First-principles data

When a film, in (0001) orientation, of Fe3Re (about 10 Å thick ({0001} on the underlying hexagonal axes), with Ir for the outermost Fe) is calculated with PBE (remark: doubtful), the work function is 5.31 eV.
When the (0 1 0) face of Al6NbTa (space group C2/m) (3.9 Å film) is calculated with optB88-vdW, the work function is 4.43 eV.
We ran PBE on the (1 0 0) face of ZnCu2 (space group C2/m) (7.9 Å film) and found that its work function is 4.19 eV.
When a film, in (001) orientation, of CoP (about 11 Å thick, with As for the outermost P) is calculated with PBEsol, the work function is 4.85 eV.
We ran PBEsol on P substituting for S (site 2 of 3) in a sheet of Mo2S3Se (5.56% P) (remark: doubtful) and found that its work function is 5.67 eV.
When the (1 1 0) face of GaInSe2 (space group P4/mmm) (8.6 Å film) is calculated with vdW-DF-C09, the work function is 4.75 eV.
When a two-dimensional (2D) nanosheet of ZrSeTe (space group P3m1) (3 layers) is calculated with PBE+D3(BJ) (remark: doubtful), the work function is 4.87 eV.
When a film, in (111) orientation, of Ir3Zr (about 9 Å thick, with Al for the outermost Ir) is calculated with PBE, the work function is 3.96 eV.